First-principles data

According to HSE06 hybrid DFT, cubic Sc₄AsN₃ (space group Pm3̄m) (remark: doubtful: it includes the strain energy of another functional's geometry) has an enthalpy of mixing ΔH_mix from the Fm3̄m end members ScN and ScAs of 525.4 meV per atom.

According to HSE06 hybrid DFT, tetragonal Sc₂AsN (space group P4/mmm) (remark: doubtful: it includes the strain energy of another functional's geometry) has an enthalpy of mixing ΔH_mix from the Fm3̄m end members ScN and ScAs of 589.7 meV per atom.